Simulation summary

According to PBEsol on HSE06 geometries, the Sc–Nb complex (ScZr–NbZr) in monoclinic ZrO₂ (+1 charge state, S = 1/2, symmetry close to C1) (remark: a lower, rearranged state exists) has a total spin population on the Nb atoms of 0.00 electrons, a total spin population on the O atoms of 1.05 electrons, a total spin population on the Sc atoms of -0.01 electrons and a total spin population on the Zr atoms of -0.04 electrons.